Calculated properties

* CaPdSn6 (P4/mmm): AM05 formation energy -0.24 eV atom⁻¹
* W<sub>2</sub>SeTe<sub>3</sub> (Pm): revTPSS (remark: doubtful: it includes the strain energy of another functional's geometry) formation energy -0.21 eV atom⁻¹
* C<sub>7</sub>H<sub>8</sub>N<sub>2</sub>O<sub>2</sub> (Cc): rVV10 harmonic mean of the directional hole effective masses 2.201 mₑ
* Ga<sub>2</sub>AlN<sub>2</sub>P (P6<sub>3</sub>mc): M11-L electronic density of states near the Fermi level (within about 0.4 eV) 0.053 states/eV per atom
* Ni<sub>3</sub>AgCu<sub>2</sub>Al<sub>2</sub> (Pmmm): DFT-LDA formation energy -0.29 eV atom⁻¹
* CoIn (C2/m): r²SCAN volume 17.1 Å3/atom
* PuRhIn (P-62m): HISS (remark: not the ground state) calculated E<sub>gap</sub> 0.00 eV
* InGaAlSb<sub>3</sub> (Cm): r²SCAN m<sub>e</sub>* 0.05 mₑ
* In<sub>6</sub>TeSe<sub>2</sub>S<sub>3</sub> (P3m1): PBEsol+D3(BJ) calculated E<sub>gap</sub> 0.00 eV
* In4AlP4Sb (Imm2), -1.5% biaxial strain in the (001) plane: GGA-PBEsol volume 25.6 Å3/atom
* HfZrMoS<sub>6</sub> (P-31c): rev-vdW-DF2 (remark: doubtful: the cells may be in different spin or electronic states, so their differences needn't come from the stated change) electronic density of states near the Fermi level (within about 0.4 eV) 0.496 states/eV per atom, energy relative to the ordered P312 structure -3.954 meV per atom
* PbCdSe<sub>2</sub> (I-42d): SOGGA formation energy -0.34 eV atom⁻¹